DFT results

We ran PBEsol on hexagonal BaPt2Au3 (P6/mmm) and found that its C44 is 59.83 GPa, its ν_H is 0.335, its polycrystalline P-wave velocity is 3.570 km s⁻¹, its polycrystalline transverse sound velocity is 1.777 km s⁻¹ and its θ_D from elastic constants is 217.4 K. We ran PBEsol on cubic YScZnIn (F-43m) and found that its C44 is 58.62 GPa, its ν_H is 0.290, its polycrystalline P-wave velocity is 4.465 km s⁻¹, its polycrystalline transverse sound velocity is 2.429 km s⁻¹ and its θ_D from elastic constants is 288.3 K. When hexagonal ordered LaAs0.5Sb0.5 (P63/mmc) is calculated with MACE-MPA-0 (machine-learned potential), the C44 is 38.93 GPa, the ν_H is 0.244, the polycrystalline P-wave velocity is 3.934 km s⁻¹, the polycrystalline transverse sound velocity is 2.289 km s⁻¹ and the θ_D from elastic constants is 235.8 K. We ran PET-OMAD-S (machine-learned potential) on RbNbCl6 (R-3) and found that its C44 is 5.66 GPa, its ν_H is 0.283, its polycrystalline P-wave velocity is 2.249 km s⁻¹, its polycrystalline transverse sound velocity is 1.238 km s⁻¹ and its θ_D from elastic constants is 135.7 K. When rhombohedral BaMgAgGa (R3m) is calculated with PET-OMat-S (machine-learned potential), the C44 is 5.82 GPa, the ν_H is 0.344, the polycrystalline P-wave velocity is 3.193 km s⁻¹, the polycrystalline transverse sound velocity is 1.557 km s⁻¹ and the θ_D from elastic constants is 169.7 K. When tetragonal ordered WGe0.2Si1.8 (I4mm) is calculated with PET-MAD-S 1.6 (machine-learned potential), the C44 is 179.2 GPa and the ν_H is 0.164. We ran SevenNet-0 (machine-learned potential) on trigonal Pt2NiCuAl6 (P3m1) and found that its C44 is 27.96 GPa, its ν_H is 0.383, its polycrystalline P-wave velocity is 4.949 km s⁻¹, its polycrystalline transverse sound velocity is 2.158 km s⁻¹ and its θ_D from elastic constants is 291.6 K. When rhombohedral Ba2AuO2Cl (R-3m) is calculated with r2SCAN, the C44 is 12.27 GPa, the ν_H is 0.359, the polycrystalline P-wave velocity is 3.379 km s⁻¹, the polycrystalline transverse sound velocity is 1.583 km s⁻¹ and the θ_D from elastic constants is 179.1 K. When tetragonal CaRhSiN (P4/nmm) is calculated with MACE-MPA-0 (machine-learned potential), the C44 is 53.45 GPa, the ν_H is 0.303, the polycrystalline P-wave velocity is 5.978 km s⁻¹, the polycrystalline transverse sound velocity is 3.178 km s⁻¹ and the θ_D from elastic constants is 421.9 K. When tetragonal Zr4WZn3 (P4/mmm) is calculated with MACE-MPA-0 (machine-learned potential), the C44 is 67.91 GPa, the ν_H is 0.294, the polycrystalline P-wave velocity is 4.784 km s⁻¹, the polycrystalline transverse sound velocity is 2.586 km s⁻¹ and the θ_D from elastic constants is 323.7 K. When tetragonal SrPdZnSn2 (P4/nmm) is calculated with MACE-MPA-0 (machine-learned potential), the C44 is 16.24 GPa, the ν_H is 0.356, the polycrystalline P-wave velocity is 3.355 km s⁻¹, the polycrystalline transverse sound velocity is 1.585 km s⁻¹ and the θ_D from elastic constants is 183.2 K. When hedyphane (Ca2Pb3As3O12Cl) is calculated with MACE-MPA-0 (machine-learned potential), the C44 is 25.89 GPa, the ν_H is 0.296, the polycrystalline P-wave velocity is 4.064 km s⁻¹, the polycrystalline transverse sound velocity is 2.189 km s⁻¹ and the θ_D from elastic constants is 288.5 K. We ran PET-OMAD-S (machine-learned potential) on tetragonal IrRh2Zn (I-4m2) and found that its C44 is 158.5 GPa, its ν_H is 0.278, its polycrystalline P-wave velocity is 5.339 km s⁻¹, its polycrystalline transverse sound velocity is 2.960 km s⁻¹ and its θ_D from elastic constants is 412.0 K. When TiCoPtAl (I-4m2) is calculated with r2SCAN, the C44 is 95.46 GPa, the ν_H is 0.315, the polycrystalline P-wave velocity is 5.646 km s⁻¹, the polycrystalline transverse sound velocity is 2.936 km s⁻¹ and the θ_D from elastic constants is 410.2 K. We ran PET-MAD-S 1.6 (machine-learned potential) on Ti4AlCN2 (P63/mmc) and found that its C44 is 161.1 GPa and its ν_H is 0.184. When trigonal AuCu2InSn4 (P-3m1) is calculated with PET-OMAD-S (machine-learned potential), the C44 is 25.26 GPa, the ν_H is 0.356, the polycrystalline P-wave velocity is 3.308 km s⁻¹, the polycrystalline transverse sound velocity is 1.565 km s⁻¹ and the θ_D from elastic constants is 188.5 K. When cubic HfZrMoIr (F-43m) is calculated with PBEsol, the C44 is 76.11 GPa, the ν_H is 0.307, the polycrystalline P-wave velocity is 4.868 km s⁻¹, the polycrystalline transverse sound velocity is 2.568 km s⁻¹ and the θ_D from elastic constants is 330.8 K. When tetragonal Sc5Sb4S (I4/mmm) is calculated with PET-MAD-S 1.6 (machine-learned potential), the C44 is 22.75 GPa, the ν_H is 0.276, the polycrystalline P-wave velocity is 4.743 km s⁻¹, the polycrystalline transverse sound velocity is 2.637 km s⁻¹ and the θ_D from elastic constants is 302.7 K. When Li2TeI6 (R-3) is calculated with PET-MAD-S 1.6+D3(BJ) (machine-learned potential), the C44 is 6.21 GPa and the ν_H is 0.230. When tetragonal V2WPd12 (I4/m) is calculated with PET-OMat-S (machine-learned potential), the C44 is 102.9 GPa, the Γ-point frequency of the computational cell's topmost phonon branch is 213.9 cm-1, the formation energy referenced to the I4/m phases of VPd4 and WPd4 is 1.667 meV atom⁻¹, the ν_H is 0.336, the polycrystalline P-wave velocity is 4.856 km s⁻¹ and the polycrystalline transverse sound velocity is 2.416 km s⁻¹. We ran PBEsol on wurtzite Si0.5Ge0.5 (P63mc) and found that its C44 is 44.40 GPa, its ν_H is 0.221, its polycrystalline P-wave velocity is 6.333 km s⁻¹, its polycrystalline transverse sound velocity is 3.790 km s⁻¹ and its θ_D from elastic constants is 449.6 K. We ran MACE-MPA-0 (machine-learned potential) on Sn2AsTe (R-3m) and found that its C44 is 33.96 GPa, its ν_H is 0.288, its polycrystalline P-wave velocity is 3.508 km s⁻¹, its polycrystalline transverse sound velocity is 1.914 km s⁻¹ and its θ_D from elastic constants is 209.4 K. When tetragonal RuRh2Ga3 (P4/mmm) is calculated with PET-MAD-S 1.6 (machine-learned potential), the C44 is 79.55 GPa, the ν_H is 0.306, the polycrystalline P-wave velocity is 5.274 km s⁻¹, the polycrystalline transverse sound velocity is 2.790 km s⁻¹ and the θ_D from elastic constants is 390.1 K. We ran SevenNet-l3i5+D3(BJ) (machine-learned potential) on rhombohedral ordered Hf0.25Zr0.75S2 (R-3m) and found that its C44 is 9.55 GPa, its Γ-point frequency of the computational cell's topmost phonon branch is 341.9 cm-1, its formation energy referenced to the R-3m phases of HfS2 and ZrS2 is 0.836 meV atom⁻¹ and its ν_H is 0.278. When trigonal InGa4AlAs6 (P3) is calculated with PET-MAD-S 1.6 (machine-learned potential), the C44 is 30.27 GPa, the Γ-point frequency of the computational cell's topmost phonon branch is 350.5 cm-1, the ν_H is 0.254, the empirically predicted hardness H_V is 5.619 GPa, the polycrystalline P-wave velocity is 4.716 km s⁻¹ and the polycrystalline transverse sound velocity is 2.708 km s⁻¹. When ilmenite MgSnO3 is calculated with PBEsol, the C44 is 72.24 GPa, the ν_H is 0.280, the polycrystalline P-wave velocity is 6.783 km s⁻¹, the polycrystalline transverse sound velocity is 3.751 km s⁻¹ and the θ_D from elastic constants is 553.8 K. We ran PET-OMat-S (machine-learned potential) on tetragonal RbLiTe (P4/nmm) and found that its C44 is 8.48 GPa, its ν_H is 0.251, its polycrystalline P-wave velocity is 2.928 km s⁻¹, its polycrystalline transverse sound velocity is 1.688 km s⁻¹ and its θ_D from elastic constants is 174.1 K. When rhombohedral Mo3N2 (R-3m) is calculated with SevenNet-0 (machine-learned potential), the C44 is 66.76 GPa, the ν_H is 0.378, the polycrystalline P-wave velocity is 7.075 km s⁻¹, the polycrystalline transverse sound velocity is 3.139 km s⁻¹ and the θ_D from elastic constants is 468.6 K. When CsAlBiH (P3m1) is calculated with r2SCAN, the C44 is 14.36 GPa, the ν_H is 0.244, the polycrystalline P-wave velocity is 2.969 km s⁻¹, the polycrystalline transverse sound velocity is 1.727 km s⁻¹ and the θ_D from elastic constants is 182.7 K. We ran PET-OMat-S (machine-learned potential) on rhombohedral Ru2Ni2Cu3 (R3m) and found that its C44 is 73.38 GPa, its ν_H is 0.309, its polycrystalline P-wave velocity is 5.537 km s⁻¹, its polycrystalline transverse sound velocity is 2.911 km s⁻¹ and its θ_D from elastic constants is 420.3 K. When rhombohedral Co3Ni2 (R-3m) is calculated with EAM (force field), the C44 is 59.78 GPa, the ν_H is 0.326, the polycrystalline P-wave velocity is 5.542 km s⁻¹, the polycrystalline transverse sound velocity is 2.816 km s⁻¹ and the θ_D from elastic constants is 421.7 K. We ran PET-OMAD-S (machine-learned potential) on tetragonal LiSrBi (P4/nmm) and found that its C44 is 22.01 GPa, its ν_H is 0.219, its polycrystalline P-wave velocity is 3.175 km s⁻¹, its polycrystalline transverse sound velocity is 1.905 km s⁻¹ and its θ_D from elastic constants is 205.5 K.